Formula	System	Functional	Remark	Result
Mo(110) (clean surface)	full inhibitor layer of p-toluidine (bound by toluidine → C7H8N* + ½ H2), 2.0 molecules per nm² in a 1.54 nm² surface cell	r2SCAN+rVV10	-	mean interatomic distance of the C-Mo bonds to the surface 2.43 Å; mean interatomic distance of the N-Mo bonds to the surface 2.27 Å; mean Bader charge of the largest adsorbed fragment of a molecule -1.54 e; μ$_{cell}$(inhibited) − μ$_{cell}$(uninhibited), positive for the positive end outward 1.73 e Å
diamond cubic Si	complex formed by a Ni interstitial and Zn on a lattice site, spin state with total moment 2 μB for defect charge 0 and 1 μB for defect charge -1	DD-r2SCAN + one-dimensional multiphonon theory with HSE06 coupling	the spin is unsure; from an extrapolated curve; other routes probably dominate; such values missed their lab check badly, and real capture can be far faster	σ$_{n}$(T = 300 K) for direct multiphonon capture of an electron at a defect of charge 0 5.3e-22 cm²
Si$_{2}$N$_{2}$O glass	reaction Si-N + HBr → Si-Br + H-N of one molecule with one Si-N bond, at one 1.73 Å bond picked for a low transition state, with the attacked Si bonded to 1 O and 3 N, and the leaving N to 3 Si at angles of 93° and 156° to the bond, at the transition state	r2SCAN+rVV10	a learned potential made the glass; the highest of 2 saddles; the attacked bond doesn't fully break; a higher saddle may lie on the way	partial charge of the attacked silicon from Bader analysis 3.03 e; Bader charge on the leaving N atom -2.11 e; Bader charge on the Br atom of the molecule -0.63 e; Bader charge of the transferred hydrogen 0.45 e
vanadium on W's site beside C on S's site in free-standing monolayer 2H-WS2	-	HSE06	not checked against measurements	binding energy (neutral defects, > 0 is attractive) 0.28 eV
the reaction chain-C6* → CCCC* + C2* on Rh(111)	chain-C6: a chain of bare carbon atoms	harmonic transition-state theory on RPBE//rev-vdW-DF2	-	log10 of the forward rate constant in s⁻¹ at 200 °C -4.8; log10 of the forward rate constant in s⁻¹ at 300 °C -1.8; log10 of the forward rate constant in s⁻¹ at 400 °C 0.3; log₁₀(k_−1/s⁻¹), reverse step, per site with θ = 1 for each reacting adsorbate, T = 300 °C 1.7
wurtzite GaN with 16.7% In on the cation sublattice	(0001) film, +3% epitaxial strain, one Ga$_{40}$In$_{8}$N$_{48}$ SQS supercell	r2SCAN+rVV10	-	mean Born effective charge of Ga, ⊥ c 2.71 e; Z*$_{33}$(Ga), mean, with axis 3 along c 2.80 e; mean Born effective charge of In, ⊥ c 2.79 e; Z*$_{33}$(In), mean, with axis 3 along c 3.02 e; mean Born effective charge of N, ⊥ c -2.73 e; Z*$_{33}$(N), mean, with axis 3 along c -2.84 e
the reaction AlH(Cp)* → AlH* + (Cp)* on Al/Ni-terminated NiAl(110)	-	rev-vdW-DF2	the barrier may be too low, as DFT didn't follow the whole path	length of the breaking Al-C bond in the transition state 3.08 Å; imaginary frequency of the transition state (magnitude, rigid slab) 25 cm-1; net charge on the adsorbate at the saddle point (Bader partitioning) -0.15 e; ΔZPE‡ (forward) -0.10 eV
gaseous La(NH2)	name: amidolanthanum	ωB97M-V//ωB97X-D3(BJ)	-	anion relaxation energy (E$_{relaxed}$ − E$_{neutral}$ geometry) -0.01 eV